| Formula | Symmetry | System | Functional | Remark | Result | experiment |
|---|---|---|---|---|---|---|
| Mg6Pt(111) slab | Cmcm | - | DFT (r2SCAN) | - | surface energy γ 0.90 J m⁻² | - |
| Al2GeO4 | Ama2 | gap: HSE06, wavelength: 589, thickness: 500 | r2SCAN with independent particles and HSE06's gap, where absorption reaches 1 per μm | by direct transitions alone, 0.11 eV above the indirect gap | threshold energy hν for an absorption coefficient of 1 per micron 5.43 eV | - |
| Sc2MgHg | Fm-3m | - | r2SCAN+rVV10 | - | bulk modulus K 71 GPa | - |
| Fe2Al | P-3m1 | - | DFT (r2SCAN) | - | highest magnetic moment on any atom 2.55 μB; magnetization 1.51 T; modulus of the electron spin polarization P(E_F) 16 %; E(lowest non-FM order) − E(FM) 111 meV per magnetic atom | - |
| K2BaSnTe4 | I-42m | - | DFT (r2SCAN) | - | shear modulus G 4 GPa; Young modulus 11 GPa | - |
| chalcopyrite cadmium tin phosphide | - | temperature: 300 | r2SCAN+rVV10 | - | highest principal lattice thermal conductivity (LTC) at 300 K from an r2SCAN phonon BTE calculation 16.89 W/(m·K); isotopically pure average lattice thermal conductivity at 300 K (r2SCAN, BTE) 17.53 W/(m·K); 4-phonon to total scattering rate ratio τ_4ph⁻¹/τ_tot⁻¹ for heat-carrying modes at 300 K (r2SCAN with dispersion correction) 18.5 %; Λ_50 at 300 K (phonon BTE, r2SCAN) 320.7 nm; phononic thermal conductivity κ_ph parallel to the crystallographic a axis at 300 K from the BTE at the r2SCAN level 16.71 W/(m·K); lattice thermal conductivity along the b axis at 300 K (BTE, r2SCAN) 16.71 W/(m·K) | thermal conductivity = 14 W/(m K) (chalcopyrite, 300 K) |
| D023-ZrGa3 | - | - | DFT (r2SCAN) | - | E_f -0.52 eV/atom | - |
| YCuS2 | Pnma | - | DFT (r2SCAN) | - | highest principal lattice thermal conductivity (LTC) at 300 K from an r2SCAN phonon BTE calculation 2.03 W/(m·K) | - |
| Au8GeS6 | Pna21 | - | r2SCAN with the gap of HSE06, with independent particles | - | n_max at 1550 nm 3.08 | - |
| Ag2InBS4 | I-4 | - | DFT (r2SCAN) | - | phononic thermal conductivity κ_ph parallel to the crystallographic a axis at 300 K from the BTE at the r2SCAN level 0.71 W/(m·K); lattice thermal conductivity along the b axis at 300 K (BTE, r2SCAN) 0.71 W/(m·K); κ_L along c at 300 K (r2SCAN-BTE) 0.48 W/(m·K); Λ_50 at 300 K (phonon BTE, r2SCAN) 3.9 nm; isotopically pure average lattice thermal conductivity at 300 K (r2SCAN, BTE) 0.64 W/(m·K); four-phonon (4ph) share of scattering among the phonons responsible for heat transport at 300 K from the Peierls–Boltzmann equation in r2SCAN 29.0 % | - |
| L12 LuPd3 | - | - | Ziman's formula (on r2SCAN's electron-phonon coupling, with PBEsol's spin-orbit correction) | - | relative increase in electron-phonon resistivity with temperature at 300 K in r²SCAN (spin-orbit correction included, if any) 0.349 % per K | - |
| Ni4Nb2O9 | P-3c1 | (10-12) surface | r2SCAN+U | - | surface energy γ 1.18 J m⁻² | - |
| ilmenite zinc metastannate | - | - | rev-vdW-DF2 | - | E_f -1.64 eV/atom | - |
| BaHgSn2 | Cmcm | - | r2SCAN+rVV10 | - | E_f -0.54 eV/atom | - |
| Nb5Ga3 | I4/mcm | - | DFT (r2SCAN) | - | shear modulus G 84 GPa; Young modulus 218 GPa | - |
| La3In4Ge(213) slab | I4/mcm | - | r2SCAN+rVV10 | - | surface energy γ 1.07 J m⁻² | - |